formula; symmetry; case; functional; remark; result
HfGeSi₄N₈; I4̄, #82; -4.5% (001) biaxial strain; PET-MAD-S 1.6 (machine-learned potential); -; "strain-induced change in total energy 37.46 meV per atom; mean in-plane stress (negative in compression) -12.69 GPa"
Ta-Ti-Co compound Ta₂TiCo₉; P3̄m1, #164; uniaxially strained by +2.4% along [0001], zero transverse strain; DFT-PBE; doubtful; strain-induced change in total energy 9.048 meV per atom
NaCl-type tin antimonide; -; under uniaxial strain of -1% in the [111] direction; DFT (LDA); -; "strain-induced change in total energy 0.354 meV per atom; uniaxial stress (tension positive) -0.398 GPa"
GeSi₂; P3̄m1, #164; -2% (0001) biaxial strain; Tersoff (force field); -; "strain-induced change in total energy 11.01 meV per atom; mean in-plane stress (negative in compression) -4.330 GPa"
PbSiC₂; P3m1, #156; -1.5% (101̄0) biaxial strain; PET-OMat-S (machine-learned potential); -; "strain-induced change in total energy 6.753 meV per atom; mean in-plane stress (negative in compression) -5.138 GPa"
cubic CuTi₂S₄; -; -1% (001) biaxial strain; DFT-r2SCAN; -; "strain-induced change in total energy 1.738 meV per atom; mean in-plane stress (negative in compression) -1.487 GPa"
wurtzite InN; P63mc; -2.25% biaxial strain in the (11-20) plane; DFT-PBE; -; "strain-induced change in total energy 10.35 meV per atom; mean in-plane stress (negative in compression) -4.493 GPa"
Al₃NP₂; C222, #21; under uniaxial strain of +2% in the [100] direction; MACE-MPA-0 (machine-learned potential); -; "strain-induced change in total energy 1.537 meV per atom; uniaxial stress (tension positive) 1.514 GPa"